{"formula": "Ni4SiGeO8", "sg": "F-43m", "xc": "PW91", "total magnetic moment per atom [Bohr magnetons per atom]": 0.57}